DFT results

When the reactant complex of the gas-phase ligand exchange SiH2(CH3)(N(CH3)2) + Al(CH3)3 → SiH(CH3)2(N(CH3)2) + AlH(CH3)2 (singlet) is calculated with ωB97X-D3(BJ), the Al-H distance (bond that the reaction forms) is 3.58 Å and the Al-H Mayer bond order (bond that the reaction forms) is 0.00.

We ran ωB97X-D3(BJ) on the protonolysis reaction AlH(CH3)2(g) + HBr(g) → Al(CH3)2Br(g) + H2(g) and found that its Al-H distance (reacting bond in the first reactant) is 1.59 Å, its Al-H Mayer bond order (reacting bond in the first reactant) is 0.94, its Hirshfeld charge on the Al in the first reactant is 0.55 e, its H-Br distance (reacting bond in the second reactant) is 1.42 Å and its H-Br Mayer bond order (reacting bond in the second reactant) is 0.99.